Simulation summary

Within r²SCAN, diffusion of Si along the Mo(110)–TaN(0001) coincidence boundary, with Ta-terminated WC-type TaN (near-coincidence 15:14 cell, rotated through 0.4°, TaN layer under 1.4% and -0.7% in-plane strain) (remark: this method missed its lab check; an idealized interface) is found to have a migration barrier of the pair of substitutional Si and a vacancy on Mo sites (along [-111]) of 1.65 eV, a migration barrier of the pair of substitutional Si and a vacancy on Mo sites (along [1-12]) of 1.46 eV and a migration barrier of the Si interstitial or interstitialcy (along [1-12]) of 2.41 eV.